With a mean-field microkinetic model on r2SCAN+rVV10//rev-vdW-DF2 (worse than guessing on published processes), we obtain for thermal ALD of Ni2Al3 on Al-terminated Ni2Al3(10-11) from Ni(CH2CHCH2)2, then Al(CH3)3 (doses: 10 Pa for 2 s then 100 Pa for 10 s, with 5 s purges) (remark: this model missed its lab check; growth from the precursor alone may be false; the precursor already loosens a ligand as it lands; the model has no sink for the precursor's carbon, so any that stays limits growth; saturation is unsure, as dense layers rebuild the surface; no growth of Ni2Al3, with solid C favoured; that may be false, as this functional puts deposition too far uphill) a net Al growth per cycle (100 °C) of 0.00 atoms/nm² and a net Ni growth per cycle (100 °C) of 0.00 atoms/nm².